formula & space group & case & method & result \\
\hline
(001)-oriented NaCl-type CdS surface & - & 16.2 Å thick film & DFT (LDA) & mean distance to the nearest neighbour 2.635 Å; distance between the film's outermost nuclei 13.45 Å; shortest distance between two atoms 2.585 Å \\
Sb2STe2 & C2/m & sheet, 2 layers & PBE+D3(BJ) & mean distance to the nearest neighbour 2.733 Å; height between the outermost atoms 16.28 Å; mean spacing of the layers 9.380 Å \\
(0001)-oriented hexagonal GeO$_2$ surface & - & 11.4 Å thick film & DFT (r2SCAN) & mean distance to the nearest neighbour 1.738 Å; distance between the film's outermost nuclei 8.755 Å; shortest distance between two atoms 1.730 Å \\
(001)-oriented monoclinic IrCoGe$_2$ surface & P2$_1$, #4 & 14.4 Å thick film & DFT-PBEsol & mean distance to the nearest neighbour 2.396 Å; distance between the film's outermost nuclei 12.77 Å; shortest distance between two atoms 2.320 Å \\
(001)-oriented CrB-type NbB surface & - & 6.3 Å thick film & DFT-PBEsol & mean distance to the nearest neighbour 2.041 Å; distance between the film's outermost nuclei 4.604 Å; shortest distance between two atoms 1.770 Å \\
(11$\bar{2}$0)-oriented rhombohedral ordered SnS$_{0.4}$Se$_{0.6}$ surface & R$\bar{3}$m, #166 & 4.2 Å thick film & DFT-PBE & mean distance to the nearest neighbour 2.716 Å; distance between the film's outermost nuclei 2.118 Å; shortest distance between two atoms 2.652 Å \\
(001)-oriented CrB-type SrSi surface & - & 4.1 Å thick film & DFT-PBE & mean distance to the nearest neighbour 2.770 Å; distance between the film's outermost nuclei 2.300 Å; shortest distance between two atoms 2.328 Å \\
Cd3SeTe2 & I-4m2 & (100) surface, 6.8 Å film & DFT-PBEsol & mean distance to the nearest neighbour 2.683 Å; distance between the film's outermost nuclei 5.004 Å; shortest distance between two atoms 2.596 Å \\
(001)-oriented orthorhombic CoNiAs$_2$ surface & Pnnm, #58 & 5.4 Å thick film & DFT-PBE & mean distance to the nearest neighbour 2.313 Å; distance between the film's outermost nuclei 3.647 Å; shortest distance between two atoms 2.270 Å \\
rhombohedral ordered In$_{0.5}$Ga$_{0.5}$S & R3m, #160 & sheet, 2-layer stack & PBE+D3(BJ) & mean distance to the nearest neighbour 2.447 Å; height between the outermost atoms 12.86 Å; mean spacing of the layers 7.919 Å \\
(11$\bar{2}$0)-oriented trigonal Al$_3$PAs$_2$ surface & P3m1, #156 & 6.0 Å thick film & DFT-PBE & mean distance to the nearest neighbour 2.409 Å; distance between the film's outermost nuclei 4.531 Å; shortest distance between two atoms 2.335 Å \\
(010)-oriented orthorhombic Ga$_2$AlAs$_3$ surface & Imm2, #44 & 18.1 Å thick film & DFT (r2SCAN) & mean distance to the nearest neighbour 2.441 Å; distance between the film's outermost nuclei 16.49 Å; shortest distance between two atoms 2.419 Å \\
In2Si2O7 & C2/m & (110) surface, 15.6 Å film & DFT-PBEsol & mean distance to the nearest neighbour 1.723 Å; distance between the film's outermost nuclei 14.70 Å; shortest distance between two atoms 1.617 Å \\
(11$\bar{2}$0)-oriented CuPt-ordered GaP$_{0.5}$As$_{0.5}$ surface & - & 3.9 Å thick film & DFT (LDA) & mean distance to the nearest neighbour 2.300 Å; distance between the film's outermost nuclei 2.547 Å; shortest distance between two atoms 2.265 Å \\
(11$\bar{2}$0)-oriented trigonal GaAl$_2$N$_3$ surface & P$\bar{3}$m1, #164 & 4.4 Å thick film & DFT (r2SCAN) & mean distance to the nearest neighbour 1.987 Å; distance between the film's outermost nuclei 2.943 Å; shortest distance between two atoms 1.951 Å \\
TiVCo2Si2 & P21/m & (010) surface, 5.5 Å film & DFT-PBE & mean distance to the nearest neighbour 2.332 Å; distance between the film's outermost nuclei 3.990 Å; shortest distance between two atoms 2.208 Å \\
Fe & - & (110) film, ~14 Å thick, outermost Fe replaced by Cu & DFT-PBEsol & mean distance to the nearest neighbour 2.425 Å; height between the outermost atoms 11.99 Å; distance from a replaced site to the nearest atom of the rest of the film 2.463 Å \\
(11$\bar{2}$0)-oriented rhombohedral Cs$_2$O surface & R$\bar{3}$m, #166 & 4.2 Å thick film & DFT-PBE & mean distance to the nearest neighbour 2.668 Å; distance between the film's outermost nuclei 2.723 Å; shortest distance between two atoms 2.668 Å \\
YRu2Si2 & I4/mmm & (100) surface, 8.3 Å film & DFT-PBEsol & mean distance to the nearest neighbour 2.487 Å; distance between the film's outermost nuclei 6.233 Å; shortest distance between two atoms 2.328 Å \\
galena (PbS) & Fm$\bar{3}$m, #225 & (001) surface, 8.9 Å thick film & DFT (r2SCAN) & mean distance to the nearest neighbour 2.878 Å; distance between the film's outermost nuclei 5.774 Å; shortest distance between two atoms 2.869 Å \\
(100)-oriented tetragonal RuCuAl$_4$ surface & I422, #97 & 9.0 Å thick film & DFT-PBE & mean distance to the nearest neighbour 2.526 Å; distance between the film's outermost nuclei 7.414 Å; shortest distance between two atoms 2.497 Å \\
TiO$_2$(B) & - & (100) surface, 11.7 Å thick film & DFT-PBEsol & mean distance to the nearest neighbour 1.838 Å; distance between the film's outermost nuclei 10.10 Å; shortest distance between two atoms 1.727 Å \\
(110)-oriented B1 PbTe surface & - & 6.8 Å thick film & DFT-PBEsol & mean distance to the nearest neighbour 3.141 Å; distance between the film's outermost nuclei 4.452 Å; shortest distance between two atoms 3.096 Å \\
(100)-oriented monoclinic ordered Mg$_{0.5}$Zn$_{0.5}$O surface & C2/m, #12 & 12.9 Å thick film & DFT-PBE & mean distance to the nearest neighbour 2.126 Å; distance between the film's outermost nuclei 10.82 Å; shortest distance between two atoms 2.083 Å \\